Crystal; Case; Theory; Remark; out-of-plane electric field E_film (negative if opposed to the polarization P) [MV/cm]
short-circuited Mo(111)/Pca2_1-Hf0.5Zr0.5O2(001)/Mo(111) heterostructure; 8 cation planes thick, ordered alloy, bcc Mo strained to fit the film, abrupt single-domain model, polarization counted from cubic fluorite; LDA on r2SCAN+rVV10 geometries; "not checked against measurements; the electrode is strained by up to 6.3%; an electrode reconstructed"; 4.1
a shorted capacitor of tetragonal (P4mm) BaTiO3 (001) between SrO-ended SrRuO3(001) electrodes; 17 cation planes thick, ending in TiO2, cubic perovskite SrRuO3 strained to fit the film, abrupt single-domain model; TASK on r2SCAN+rVV10 geometries; not checked against measurements; -2.5
a shorted capacitor of tetragonal (P4mm) PbTiO3 (001) between Rh-ended RhAl(001) electrodes; 16 cation planes thick, ending in TiO2 below and PbO above, CsCl-type RhAl strained to fit the film, abrupt single-domain model, polarized away from the top interface; r2SCAN+rVV10; "not checked against measurements; the electrode is strained by up to 7.8%; carriers spilled into the film in r2SCAN+rVV10, so barriers and fields reflect a pinned band edge, not the interface"; -3.8
short-circuited Ru(0001)/Pca2_1-Hf0.5Zr0.5O2(111)/Ru(0001) heterostructure; 6 cation planes thick, ordered alloy, hcp Ru strained to fit the film, abrupt single-domain model, polarization counted from cubic fluorite, with W in place of all the outermost cations and 1 O added for each outermost cation at its top interface, polarized toward the top interface; r2SCAN+rVV10; "not checked against measurements; the film became distorted at an interface"; -2.7
a shorted capacitor of polar (Pca21) Hf0.5Zr0.5O2 (001) between W(110) electrodes; 8 cation planes thick, ordered alloy, bcc W strained to fit the film, abrupt single-domain model, polarization counted from cubic fluorite, with 1/2 O added for each outermost cation at its top interface, polarized toward the top interface; LDA on r2SCAN+rVV10 geometries; not checked against measurements; -0.6
TiN/AlN/TiN stack in short circuit ((0001)-oriented wurtzite film, Ti-terminated (111) electrodes); 8 cation planes thick, rock-salt TiN strained to fit the film, abrupt single-domain model; PBEsol on r2SCAN+rVV10 geometries; "not checked against measurements; sensitive to spin"; 1.6
a shorted capacitor of tetragonal (P4mm) PbTiO3 (001) between Pt(001) electrodes; 13 cation planes thick, ending in PbO, fcc Pt strained to fit the film, abrupt single-domain model; RPBE on r2SCAN+rVV10 geometries; not checked against measurements; -1.4
a shorted capacitor of polar (Pca21) HfO2 (001) between Mo(110) electrodes; 8 cation planes thick, bcc Mo strained to fit the film, abrupt single-domain model, polarization counted from cubic fluorite; LDA on r2SCAN+rVV10 geometries; not checked against measurements; 1.2